Within optB86b-vdW, the tetragonal MgLaIrGe2(100) surface [I-4m2] (8.3 Å film) is found to have a vacuum work function of 3.59 eV.

Within r²SCAN+rVV10, the orthorhombic MoCoNi2(001) surface [Cmcm] (4.1 Å film) is found to have a vacuum work function of 5.25 eV.

Within DFT-PBEsol, the rhombohedral Ba2NiP(11-20) surface [R3m] (6.1 Å film) is found to have a vacuum work function of 2.16 eV.

Within r²SCAN+SOC, the monoclinic Y5CS5(010) surface [C2/m] (8.1 Å film) is found to have a vacuum work function of 2.88 eV.

Within DFT-PBEsol, the rhombohedral Nb3W2Mo2(10-11) surface [R-3m] (7.7 Å film) is found to have a vacuum work function of 4.22 eV.

Within DFT-HSE06, the trigonal ordered W0.5Mo0.5Ru3(0001) surface [P-3m1] (8.6 Å film) is found to have a vacuum work function of 4.65 eV.

Within DFT-r2SCAN, the hexagonal La3Rh2In3(10-10) surface [P-62m] (19.8 Å film) is found to have a vacuum work function of 2.54 eV.

Within GAM, the rhombohedral Sc4Zn3Si(10-10) surface [R-3m] (6.7 Å film) is found to have a vacuum work function of 3.43 eV.

Within DFT-HSE06, a (10-11) film of MgSnP (about 8 Å thick (on the ordered crystal's own axes)) is found to have a vacuum work function of 4.26 eV.

A (100) film of Ni3Ge (about 9 Å thick, with Cu for the outermost Ni) was studied in HISS, where its vacuum work function equals 4.68 eV.

the cubic Ti2MoAu(110) surface [Fm-3m] (6.7 Å film) was studied in optB88-vdW, where its vacuum work function equals 4.66 eV.

Within DFT-PBEsol, the (100) surface of BaRu2BP [I4mm] (8.0 Å film) is found to have a vacuum work function of 3.84 eV.